Computed values

Task: estimate the B3LYP-D4/C-PCM with no outer waters result for [Bi(CH₃N₅)(OH)₂(H₂O)₃]+ in aqueous media (distorted octahedral, singlet, ligand bound by 1 ring N, protonated at ring N; ligand, in any protonation state: 5-aminotetrazolate).
Answer: bismuth–ring nitrogen bond length 2.463 Å, smallest Bi–O bond length to a hydroxido ligand 2.151 Å, Bi–OH bond length (max) 2.177 Å, length of the shortest Bi–OH₂ bond 2.607 Å and longest Bi–O(H2O) bond 2.814 Å